Crystal, Symmetry, Method, Result
Y2Ag2TeSe3, Cm, r2SCAN+rVV10, elastic constant (C46) -2.3 GPa
NiPd3P2, Ibam, r²SCAN, absorption of a small sphere in water (400 to 700 nm) 18 μm²/μm³; absorption of a small sphere in water (700 to 1350 nm) 6.9 μm²/μm³
jokokuite (MnSO4·5H2O), -, r2SCAN+U+rVV10, electron mass (at 6° from the normal to the ab plane) 0.52 m_e; electron mass (across that direction) 0.50 m_e
NbCr3Ga2C2, P3m1, r²SCAN, "electrons per atom (filled shells, Ga 4p) 2.2; band centre from the Fermi level (filled shells, Ga 4p) -3.22 eV; electrons per atom (filled shells, C 2p) 3.3; band centre from the Fermi level (filled shells, C 2p) -4.55 eV"